ZrO2 (P42/nmc), Co on Zr's site | DFT (r2SCAN) (remark: this charge state isn't settled) | closest cobalt–oxygen distance, charge state +3: 1.74 Å | displacement of Co from the lattice site in charge state +3: 0.66 Å | closest cobalt–oxygen distance, charge state -4: 1.91 Å | displacement of Co from the lattice site in charge state -4: 1.28 Å | closest cobalt–oxygen distance, charge state -5: 1.85 Å | displacement of Co from the lattice site in charge state -5: 1.49 Å